Q: What does SCAN give for FePd3Ni3Al (space group P-4m2) (remark: doubtful: it includes the strain energy of another functional's geometry)?
A: The ΔH_f is -0.35 eV atom⁻¹.

Q: What does DFT (LDA) give for AgInO2 (silver indium oxide) (space group Pmma)?
A: The ΔH_f is -0.97 eV atom⁻¹.

Task: estimate the DFT-PBEsol result for SnBi (space group I-4m2) (remark: doubtful: it includes the strain energy of another functional's geometry).
Answer: ΔH_f 0.03 eV atom⁻¹

Task: estimate the SevenNet-0 (machine-learned potential) result for ordered W0.75Mo0.25Ge0.25Si1.75 (space group I4mm).
Answer: ΔH_f -0.39 eV atom⁻¹

Task: estimate the DFT-PBE result for Zr2W (space group Cmmm) (remark: doubtful: it includes the strain energy of another functional's geometry).
Answer: ΔH_f 0.20 eV atom⁻¹

Task: estimate the MACE-MPA-0 (machine-learned potential) result for K2ClI (space group R-3m).
Answer: ΔH_f -1.83 eV atom⁻¹

Task: estimate the r2SCAN+rVV10 result for AlB5As6 (space group Amm2) (remark: doubtful: it includes the strain energy of another functional's geometry).
Answer: ΔH_f 0.38 eV atom⁻¹

Q: What does DFT-PBE give for Ag2ZrWS6 (space group R3)?
A: The ΔH_f is -0.50 eV atom⁻¹.

Q: What does PBE+U give for Ag3NiO3 (space group P42/mnm)?
A: The ΔH_f is -0.41 eV atom⁻¹.

Task: estimate the r2SCAN+D3(BJ)-ATM result for Sr2HfNbO6 (space group P4/mmm).
Answer: ΔH_f -3.37 eV atom⁻¹

Task: estimate the DFT (LDA) result for SnGeS2 (space group P4/mmm).
Answer: ΔH_f -0.41 eV atom⁻¹

Q: What does DFT-PBEsol give for Hg4PbSiP4 (space group Amm2) (remark: doubtful: the cell's symmetry or starting geometry may have kept it from a lower structure)?
A: The ΔH_f is 0.18 eV atom⁻¹.

Task: estimate the DFT-PBEsol result for Na2Au (space group I4/mcm).
Answer: ΔH_f -0.22 eV atom⁻¹

Task: estimate the SevenNet-l3i5 (machine-learned potential) result for ordered PbHf0.5Ti0.5O3 (space group Amm2).
Answer: ΔH_f -2.43 eV atom⁻¹

Task: estimate the DFT (LDA) result for InAlAs2 (space group P4/mmm).
Answer: ΔH_f -0.13 eV atom⁻¹

Task: estimate the DFT-PBEsol result for ordered Cd0.25Zn0.75S (space group P3m1).
Answer: ΔH_f -0.74 eV atom⁻¹

Task: estimate the DFT-PBEsol result for Bi2FeAlO6 (space group P4/mmm).
Answer: ΔH_f -1.61 eV atom⁻¹

Q: What does optB88-vdW give for Ba2ZrPbO6 (space group Fm-3m) (remark: doubtful: it includes the strain energy of another functional's geometry)?
A: The ΔH_f is -2.93 eV atom⁻¹.

Task: estimate the SCAN result for Pd3AgAuIn (space group P3m1) (remark: doubtful: it includes the strain energy of another functional's geometry).
Answer: ΔH_f -0.34 eV atom⁻¹

Task: estimate the TPSS result for SnSi5C6 (space group P3m1) (remark: doubtful: it includes the strain energy of another functional's geometry).
Answer: ΔH_f -0.09 eV atom⁻¹

Task: estimate the r2SCAN+rVV10 result for Ba2FeTaO6 (barium iron tantalate) (space group Fm-3m) (remark: doubtful: it includes the strain energy of another functional's geometry).
Answer: ΔH_f -3.02 eV atom⁻¹

Q: What does PBE+D3(BJ) give for AlTaSe4 (space group P-6m2)?
A: The ΔH_f is -0.58 eV atom⁻¹.

Task: estimate the DFT-PBEsol result for ordered K0.5Na0.5TaSe3 (space group P4/mmm).
Answer: ΔH_f -0.68 eV atom⁻¹

Task: estimate the DFT (LDA) result for HfO2 (hafnium dioxide) (space group Pca2_1) (remark: doubtful: it includes the strain energy of another functional's geometry).
Answer: ΔH_f -3.96 eV atom⁻¹
As measured, HfO2 (phase not stated) has a formation enthalpy of -273.6 kcal/mol (298.15 K, combustion calorimetry).